When a surface Ti atom (bonded to 6 N, and to N of the adsorbate; 0.8 Å below the adsorbate-free surface's top heavy atom) beside adsorbed atomic N on TiN(111), with a full layer of NH in the places of the next N (coverage 1.08 per nm²) is calculated with r2SCAN+rVV10 (remark: an idealized termination; a bond of the surface opens), the shortest Ti-N bond distance is 2.00 Å, the maximum Ti–N bond length is 2.30 Å and the Ti–N bond length to the adsorbate is 2.02 Å.